Computed values

[SevenNet-0+D3(BJ) (machine-learned potential)] C10H15N3S8 (space group P1): V/N = 11 Å³/atom
[HSE06] orthorhombic In6P4SbAs (space group C222): V/N = 28 Å³/atom
[PBEsol] monoclinic Mg6Cd2Zn4Te3Se9 (space group Pm): V/N = 27 Å³/atom
[MACE-MPA-0 (machine-learned potential)] monoclinic Pb4SSe3 (space group C2/m): V/N = 29 Å³/atom
[PBEsol] rhombohedral Co3Pt2Fe3 (space group R-3m): V/N = 12 Å³/atom
[SevenNet-l3i5 (machine-learned potential)] SrLaO4 (space group Cm): V/N = 17 Å³/atom
[r2SCAN] cubic Mo15Ru (space group Pm-3m): V/N = 16 Å³/atom
[HSE06] cubic LiNbRhTl (space group F-43m): V/N = 16 Å³/atom
[PBEsol] tetragonal ErMoO4 (space group I41/amd): V/N = 14 Å³/atom
[r2SCAN] orthorhombic V6Cu3Ag (space group Amm2): V/N = 13 Å³/atom
[PBEsol] monoclinic Sr2CaIrSe6 (space group P21/c): V/N = 26 Å³/atom
[optB88-vdW] monoclinic PtPdNi2SiGe3 (space group Pm), uniaxial [001] strain of -0.8%: V/N = 15 Å³/atom